PBEsol predicts that the band of the twist of GeH2 bonded to two Ge (one mode per cell) at the reacting site after the step Ge2H6(g) → Ge2H5* + H* (at the two atoms of one dimer (bare Si and bare Ge)) on otherwise hydrogen-saturated 2×1 silicon (001) surface (2.4 nm² per periodic cell) (remark: not checked against measurements; the product may have lower forms) has an IR intensity per cell with the field normal to the surface of 5.2 km/mol.
DD-PBE0 on HSE06 geometries gives the point defect Tc$_{\mathrm{Mg}}$ in MgO (magnesia) (charge 0, spin 1/2, about D4h symmetry, nucleus: O with 5 Mg at 2.03 to 2.09 Å and 1 Tc at 2.21 Å, 2.21 Å from the atom with the most spin, mean of 2 alike) an isotropic ¹⁷O HFCC of 0.94 MHz, a uniaxial hyperfine constant b of the oxygen-17 nucleus (A∥ = a + 2b) of -0.05 MHz, an oxygen-17 quadrupole coupling constant (QCC) of -2.32 MHz and a spin density integrated over the atom's Voronoi cell of -0.004 electrons.
r2SCAN with semicore states gives an O atom (bonded to 1 Ga and 2 Zn at 1.85 to 1.92 Å) in non-crystalline Ga-Zn oxide of metal composition Ga:Zn = 1:2 (melt-quench model no. 6, without defects) (remark: such values missed their lab check; a learned potential made the glass) a C_Q (e²qQ/h) of ¹⁷O of 4.59 MHz.
DD-PBE0 on HSE06 geometries predicts that the La$_{\mathrm{Hf}}$–W$_{\mathrm{Hf}}$ complex in HfZrO$_{4}$ (HZO) (Pc, no. 7) (polar orthorhombic phase, Hf and Zr in alternate (001) planes, charge -1, spin 1, about C1 symmetry, nucleus: W with 7 O at 2.02 to 2.19 Å, part of the defect and with the most spin) (remark: transition-metal guests' couplings missed their lab check; the orbital term is left out, and may be large; the isotropic part lacks core polarization) has an axial part b of the tungsten-183 hyperfine interaction (A∥ = a$_{iso}$ + 2b) of 8.13 MHz.
HSE06 gives a Si vacancy near the interface of SiO2 on Si0.75Ge0.25(001) strained to Si (5.0 Å into the Si0.75Ge0.25 from interface 1, at a site bonded to 1 Ge + 3 Si) (remark: one site in one model; a nearby site is lower; a lower state of another sort isn't counted; not converged with the cell's size; this method missed its lab check; includes rebonding) an E$_{T}$,vert(+1→0) − E$_{V}$(Si$_{0.75}$Ge$_{0.25}$) of 0.14 eV, a structural relaxation energy after vertical charging, q = +1 to q = 0 of 0.09 eV, an E$_{T}$,vert(0→+1) − E$_{V}$(Si$_{0.75}$Ge$_{0.25}$) of -0.26 eV, a structural relaxation energy after vertical charging, q = 0 to q = +1 of 0.32 eV and a ΔQ between the relaxed geometries of charge states +1 and 0 of 5.5 amu^½ Å.
PBEsol ΔSCF on r2SCAN+rVV10 geometries predicts that a Mo atom (in F6Mo; bonded to 6 F, and to O of the surface) of reacted MoF6 (turned into F6MoO (with O from the slab, on Ga)) on GaN(0001) with 75% OH and 25% H$_{2}$O on the top-layer Ga sites (adsorption density 0.95 nm⁻²) (remark: not checked against measurements; the slab has an unscreened polarization field; the surface is metastable, as it has a lower form; other products may be lower; less sure, as electrons probably drifted into a level that the hole pulls down; less sure for a transition metal in a compound) has a Mo 3d5/2 BE shift from Mo with 6 bonded F neighbors in MoF$_{6}$ vapor of -4.29 eV.
LAK on r2SCAN geometries gives GaP (F-43m) with Tl replacing 3.12% of the Ga atoms (7.7×10²⁰ cm⁻³) (periodically doped with neutral impurities, r2SCAN cell parameters from before doping, excluding SOC) (remark: not checked against measurements) a height of the L valley above the bottom of the conduction band in the pure host of 0.230 eV, a Δ(E$_{L}$ − E$_{c}$) of the L conduction valley on doping of -0.011 eV, a Γ-valley offset from the conduction band edge in the undoped material of 0.665 eV and a change with doping in the energy of the zone-centre valley relative to the conduction band edge of -0.028 eV.
r2SCAN with half a core hole gives an O atom (neighbours Zn at 1.97 Å (which has 4 O), Zn at 1.99 Å (4 O), In at 2.11 Å (5 O), In at 2.23 Å (6 O)) in non-crystalline In-Zn oxide of metal composition In:Zn = 1:2 (no defects, quench #6, broadening = 1 eV, energy calibrated to expt. ZnO peak) (remark: not checked against measurements; a learned potential made the glass) an O K-edge XAS peak cross-section (1st of 4 peaks) of 1.04 Mb, an absolute height of the 2nd of 4 peaks in the oxygen K-edge absorption spectrum of 0.92 Mb, an O K-edge absorption cross section at the 3rd of 4 peaks of 0.86 Mb and an oxygen K-edge X-ray absorption cross section at peak 4 of 4 of 0.54 Mb.
r²SCAN predicts that a Ga atom (bonded to 5 O; to 4 O without the defect; 3.13 Å from the defect) at interstitial H (charge +1; as a hydroxyl; nearest metals Zn at 2.4 Å, Zn at 2.5 Å, Zn at 2.5 Å, In at 2.6 Å and In at 3.0 Å) in non-crystalline In–Ga–Zn oxide with [In]:[Ga]:[Zn] = 2:1:2 (remark: such values missed their lab check; a learned potential made the glass; includes a lasting rearrangement of the glass) has a gallium-71 quadrupolar coupling C_Q of -22.1 MHz and an EFG asymmetry parameter η of 0.71.
r2SCAN (VASP) predicts that N on Se's site at the I2 stacking fault on (0001) in CdSe (P63mc) (charge -1, relative to its site in the bulk on the polar fault's lower-energy side) (remark: not checked against measurements; uncertain by about 0.01 eV from the potential step across the fault) has a site energy at 0.4 Å from the fault center toward the anion face (cubic stacking) of 0.028 eV, a site energy at 3.1 Å from the fault center toward the cation face (cubic stacking) of 0.009 eV, a site energy at 4.0 Å from the fault center toward the anion face (hexagonal stacking) of 0.045 eV and a site energy at 11.1 Å from the fault center toward the anion face (hexagonal stacking) of 0.051 eV.
LAK on r2SCAN geometries predicts that 4H-SiC (P63mc) with Mn on 2.78% of the Si sites (1.3×10²¹ cm⁻³) (periodic array of neutral dopants, site beside 4 C (quasi-cubic), at the undoped r2SCAN lattice, site symmetry 3m, no spin-orbit coupling) (remark: not checked against measurements; another form is close in energy, and other methods may prefer it; the conduction band edge is ill-defined) has a spin-down (minority) shift on doping of the lowest branch of the split conduction band edge of -0.343 eV, a share of the minority-spin CBM spectral weight carried by the lowest split level of 31 %, a ΔE on doping, 2nd-lowest split CBM level (minority spin) of -0.037 eV, a share of the conduction-band-edge spectral weight in its second-lowest split component (minority spin) of 16 %, a minority-spin doping-induced shift of the third-lowest split conduction band edge level of 0.019 eV and a percentage spectral weight of the third-lowest split CBM level, minority-spin channel of 16 %.
rev-vdW-DF2 gives the reaction CoCp2* → Co(Cp)* + (Cp)* on Co/Si-terminated CoSi(100) precovered with 6.4 Cl per nm² (slab cell with a surface area of 1.56 nm²) (remark: this method missed its lab check on clean surfaces' barriers; includes a transfer of charge that depends on the cell, and is probably overstated; DFT didn't follow the whole path) a forward activation barrier from the adsorbed reactant of 2.37 eV.
r2SCAN molecular dynamics predicts that one impact of a neutral 25 eV Ar atom on amorphous HfO2 with 6.7 OH per nm² (incident along the normal, on a line that passes 1.81 Å from H 0.8 Å below the top and 1.95 Å from O 1.2 Å below the top, slab at 0 K, depths below the host's highest atom, negative above it) (remark: the total energy wasn't well conserved; one trajectory, not a mean; a learned potential made the glass) has an instantaneous projectile kinetic energy (t = 176.4 fs) of 10.94 eV.
PBEsol on r2SCAN geometries predicts that the point defect Rh$_{\mathrm{W}}$ in W$_{2}$C (tungsten semicarbide) (P-31m, no. 162) (element-rich limits at μ$_{i}$ = μ$_{i}$(pure element) or where a vacancy formation energy reaches zero, other compounds neglected) (remark: not checked against measurements) has a defect formation energy of dissolved Rh, W-rich chemical potentials, bulk Rh reference of 0.71 eV and a defect formation energy of dissolved Rh, C-rich chemical potentials, bulk Rh reference of 0.60 eV.
r2SCAN+rVV10 gives the etch step (*Ge)SiBr3 + Br(g) → *Ge• + SiBr4(g) (Br• breaking the last Si-Ge back bond, from the Si side) on Ge(111), with one H on each top Ge atom (1.25 nm² cell) (remark: its electronic state is in doubt) a Si-Br separation at the saddle point (bond formed in the reaction) of 3.11 Å, a r(Si-Ge) at the TS, bond broken of 2.42 Å and a minimum possible magnitude of the TS imaginary frequency of 115 1/cm.
r²SCAN gives P trapped at a vacancy of N in MoN (Pnma) (P next to 6 Mo and 6 N) (remark: not checked against measurements; the small cell strains the interstitial, raising its energy) an E$_{b}$ of interstitial P to the vacancy (no ZPE, E$_{b}$ > 0 for attraction) of 4.37 eV and a vacancy trapping energy of interstitial phosphorus with zero-point correction (positive when trapping is favorable) of 4.37 eV.
r²SCAN gives an ordered alloy with selenium at a site fraction x = 1/16 on the molybdenum sublattice of Mo (molybdenum) (Im-3m, no. 229) (charge-neutral Mo$_{15}$Se cell with Pm-3m symmetry, uniaxial tensile loading along [100], all other stress components relaxed to zero) a true axial stress σ$_{t}$ under 13.3% tensile strain of 25.0 GPa, a true axial stress σ$_{t}$ under 15% tensile strain of 24.5 GPa and a true axial stress σ$_{t}$ under 17.5% tensile strain of 20.5 GPa.
harmonic transition-state theory on optB88-vdW//rev-vdW-DF2 predicts that the surface step AlH$_{3}$I* + ZrI$_{3}$* → ZrHI$_{3}$* + AlH$_{2}$I* at the Al-terminated (110) facet of D0_23-type ZrAl$_{3}$ (remark: the same calculation in rev-vdW-DF2 missed its lab check on barriers) has a log10(k$_{f}$/s⁻¹) at 200 °C, per site at unit coverages of 11.0, a log10(k$_{f}$/s⁻¹) at 300 °C, per site at unit coverages of 11.4, a log10(k$_{f}$/s⁻¹) at 400 °C, per site at unit coverages of 11.6 and a log₁₀(k_−1/s⁻¹), reverse step, per site with θ = 1 for each reacting adsorbate, T = 300 °C of 6.1.
LAK with a full core hole on r2SCAN geometries predicts that an O atom (neighbours Ga at 1.89 Å (which has 4 O), Ga at 1.91 Å (4 O), Ga at 2.01 Å (5 O); 1.68 Å from the defect) at an O vacancy (charge +2; the missing O was bonded to 3 Ga; nearest metals Ga at 1.6 Å, Ga at 2.0 Å, Ga at 2.1 Å, Ga at 3.6 Å and Ga at 3.6 Å) in non-crystalline Ga$_{2}$O$_{3}$ (broadening = 1 eV, energy calibrated to expt. ZnO peak) (remark: such values missed their lab check; a learned potential made the glass; includes a lasting rearrangement of the glass) has a photon energy at which the O K-edge absorption cross section first reaches 0.25 Mb of 532.46 eV, an O K-edge absorption centroid position in the 528–548 eV window of 538.36 eV, a position of the 1st of 2 absorption peaks at the O K edge of 534.6 eV and an O K-edge absorption peak energy (2nd of 2 peaks) of 540.8 eV.
CCSD(T)//ωB97X-D3(BJ) predicts that the gas-phase dissociative ionization e⁻ + ScH(iPr)2 → Sc(iPr)2⁺ (rearranged) + H + 2 e⁻ (remark: not checked against measurements) has a reaction threshold energy from thermochemistry at 0 K of 8.15 eV.
PBEsol ΔSCF on r2SCAN+rVV10 geometries gives an O atom (in Cl2HOV; bonded to H and V; donating an H bond to O) of the adsorbed product of the step O-VCl3* + H2O → O-VCl2(OH)* + HCl (earlier: VCl4 binds at O-H and loses Cl as HCl) on SiO$_{2}$(101) (α-cristobalite, single SiOH: 4.9 nm⁻²) (adsorption density 0.61 nm⁻²) (remark: not checked against measurements; the product may have lower forms) an O 1s BE shift from O with 2 bonded H neighbors in H$_{2}$O vapor of -2.43 eV.
HSE06 predicts that the point defect Sb$_{\mathrm{Ga}}$ in GaP (gallium(III) phosphide) (lowest-energy structure taken separately for each charge) (remark: it may have changed its form; not checked against measurements) has a strain-induced shift in formation energy under -2% in-plane biaxial strain on (001), charge state q = 0 of 146 meV and a formation energy relative to the unstrained crystal at -1% strain under [110] uniaxial stress, defect charge 0 of 2 meV.
r2SCAN+rVV10 gives calcium- and hafnium-codoped wurtzite AlN, with 8.33% and 8.33% of cation sites occupied, respectively (film orientation (0001), 0% biaxial strain, single quasi-random Al$_{40}$Ca$_{4}$Hf$_{4}$N$_{48}$ supercell, lowest unconstrained path located for switching 48 formula units) (remark: not checked against measurements) an activation barrier for ferroelectric switching of 74.1 meV per formula unit.
r2SCAN ΔSCF predicts that the P$_{\mathrm{Ge}}$–Sb$_{\mathrm{Si}}$ complex in zinc-blende GeSi (an ordered alloy, charge 0, atom: Ge with 3 Si at 2.37 to 2.39 Å and 1 Sb at 2.62 Å, 2.6 Å from the defect) (remark: such values missed their lab check; one k-point can split like atoms by about 0.3 eV) has a Ge 2p core-level binding energy shift from the defect-free crystal of -0.01 eV, a Ge 2p initial-state CLS vs. defect-free bulk of 0.05 eV and a screening contribution to the Ge 2p binding-energy shift with respect to the pristine crystal of -0.06 eV.
r2SCAN+rVV10 gives the point defect B$_{\mathrm{Bi}}$ in paraguanajuatite (bismuth triselenide) a shortest B–Se bond length, q = 0 of 1.97 Å and a B displacement from the ideal lattice site, charge state 0 of 1.14 Å.
HSE06 gives near-interfacial V_O in an amorphous La$_{2}$O$_{3}$/SiO$_{2}$ bilayer, both layers amorphous (interface 2, depth 3.3 Å into a-SiO$_{2}$, 2 silicon neighbors) (remark: one site in one model) a M$_{tot}$ (spin) for charge state +1 of 1 Bohr magnetons, a shortest Si-Si distance across the vacancy in charge state +1 of 3.92 Å and a largest atomic Hirshfeld spin population, on Si, charge state +1 of 0.65 Bohr magnetons.
dielectric-dependent range-separated hybrid r2SCAN predicts that an adatom of Ti on free-standing monolayer WSe2 (2H) under 4% biaxial tension has a stable charge state at midgap Fermi level of 1 e, a highest accessible stable charge state q of 2 e and a lowest stable charge state of 0.00 e.
ωB97M-V//r2SCAN+rVV10 predicts that the reaction YCl3* + DME(g) → YCl3(DME)* (DME = 1,2-dimethoxyethane) at a top Y atom (originally bonded to 5 O) on bare bixbyite-type Y$_{2}$O$_{3}$(111) (1.94 nm² slab cell) (remark: not checked against measurements; a state may be metastable) has a ΔE of ligand uptake of -0.95 eV.
transition-state theory with Eckart tunneling on ωB97M-V//ωB97X-D3(BJ) gives the gas-phase ligand exchange Si(CH2CH3)3(CH3) + Zn(C2H5)2 → Si(CH2CH3)4 + Zn(C2H5)(CH3) (remark: not checked against measurements) a log₁₀[k$_{∞}$(100 °C)/(cm³ molec⁻¹ s⁻¹)] of -46.3, a log₁₀[k$_{∞}$(200 °C)/(cm³ molec⁻¹ s⁻¹)] of -40.1, a log₁₀[k$_{∞}$(300 °C)/(cm³ molec⁻¹ s⁻¹)] of -36.1 and a log₁₀[k$_{∞}$(400 °C)/(cm³ molec⁻¹ s⁻¹)] of -33.2.
r²SCAN gives the point defect Ta$_{\mathrm{In}}$ in InP (indium(III) phosphide) (total spin moment of 0 μB in the +2 charge state and 1 μB in the +1 charge state) (remark: such barriers missed their lab check, and real ones can be far lower) a Marcus activation energy for electron capture by the defect in charge state +2 of 0.50 eV, a classical activation energy for hole capture at charge +1, from the CC diagram of 0.15 eV and a Marcus-theory energy barrier to hole capture, initial charge +1 of 0.15 eV.
binary-encounter-Bethe (BEB) theory on G0W0 levels//ωB97X-D3(BJ) predicts that gaseous BiF2 (name: bismuth difluoride) (remark: not checked against measurements) has a total electron-impact ionization cross section Q$_{ion}$(10 eV) of 0.151 Å², a total electron-impact ionization cross section Q$_{ion}$(12 eV) of 0.380 Å², a total electron-impact ionization cross section Q$_{ion}$(15 eV) of 0.857 Å², a total electron-impact ionization cross section Q$_{ion}$(20 eV) of 2.19 Å², a total electron-impact ionization cross section Q$_{ion}$(30 eV) of 4.19 Å² and a total electron-impact ionization cross section Q$_{ion}$(50 eV) of 5.96 Å².
rev-vdW-DF2//r2SCAN+rVV10 predicts that the removal of one surface atom as ZrF(g) on formerly bare ZrN(100) after exchanging 1.2 N per nm² for F at 3 F per N (0.84 nm² slab cell) (remark: not checked against measurements; an upper bound) has a lowest removal energy found among the sites, with any ligands supplied by the surface of 8.52 eV.